{"formula": "amorphous Si2N2O (NH2: 1.7 nm⁻², OH: 3.4 nm⁻², NH: 3.4 nm⁻²)", "case": "surface N atom (bonded to H and Si, and to C of the adsorbate; 1.2 Å below the adsorbate-free surface's top heavy atom) beside reacted CF3COOH (inserted into a surface Si-N bond), 0.85 nm⁻² coverage", "xc": "PBEsol ΔSCF on r2SCAN+rVV10 geometries", "remark": "its lab check passed, but had no case like this; one small patch, and a learned potential made the glass; the surface is metastable, as it has a lower form; other products may be lower", "core-level N 1s binding energy (from the vacuum level of the adsorbate-free surface, calibrated to one measured line) [eV]": 403.70, "core-level N 1s binding-energy shift (relative to the substrate's own line) [eV]": 1.41}
{"formula": "adsorbate-free Ir(111)", "case": "band of the rock of CH2 bonded to C and Zn (mixed with the rock of CH3 bonded to C; one mode per cell) at the reacting site before the step ZnEt* → Zn* + Et* (earlier: ZnEt2 dissociates at its bond to Et), simulation cell of 1.0 nm²", "xc": "r2SCAN+rVV10", "remark": "such values missed their lab check in r2SCAN+rVV10; noisy force constants", "harmonic wavenumber [cm-1]": 612, "harmonic wavenumber with D in place of H [cm-1]": 463}
{"formula": "α-cristobalite SiO2(101) with single silanols (one OH per surface Si) at 4.9 per nm²", "case": "reaction O-VCl3* + H2O → O-VCl2(OH)* + HCl (co-reactant's ligand exchange; following O-H* + VCl4 → O-VCl3* + HCl; the grafted V is bonded to one O and one OH of the surface), surface supercell of 1.63 nm²", "xc": "rev-vdW-DF2//r2SCAN+rVV10", "remark": "not checked against measurements", "adsorption energy before reaction (negative if bound) [eV]": -0.96, "reaction energy (from the separated reactants to the separated products) [eV]": 0.04, "reaction energy (from the separated reactants to the separated products, at the best site found) [eV]": -0.04, "reaction energy (from the separated reactants to the adsorbed products, before desorption) [eV]": -0.41, "desorption energy of the gaseous product [eV]": 0.46}
{"formula": "Y- and P-codoped o-HfO2 (Pca2₁), Y at 3.12% and P at 3.12% of the cation sublattice", "case": "stress-free, one Hf30YPO64 SQS, homogeneous ferroelectric reversal, oxygen shifting across the cation planes via the Pbcm phase", "xc": "LDA", "remark": "the same calculation in r2SCAN+rVV10 missed its lab check; real films switch at far lower fields", "intrinsic coercive field from the path's steepest slope (forward) [MV/cm]": 31.7, "intrinsic coercive field from the path's steepest slope (backward) [MV/cm]": 34.1}